Calculated properties

At the HSE06 at r2SCAN's lattice level, the $\mathrm{H_{i}}$–$\mathrm{C_{As}}$ complex in zinc-blende boron monoarsenide (q = -1, C3v) (remark: further local modes may be missing) shows a H–B bond length at the defect (64-site supercell, single k-point) of 1.210 Å and a mean C–B distance over 3 neighbors of the defect C atom in a 64-site cell with one k-point of 1.641 Å.